First-principles data

[LDA] Ti6Al2O [P-3m1], at 6 GPa: average volume per atom = 13.7 Å³ per atom